{"formula": "α-cristobalite SiO2(101) surface with 4.9 single silanols/nm²", "case": "etch step (*O)3SiF + HCl(g) + NH3(g) → (*O)2SiClF + *OH + NH3(g) (HCl breaking the Si-O back bond, with NH3 as the proton's relay), 1.63 nm² surface cell", "xc": "RPBE//r2SCAN+rVV10", "remark": "not checked against measurements; a proton is already shared or passed in the adsorbed state", "co-adsorption energy of the two reactant molecules (negative if bound) [eV]": -1.09}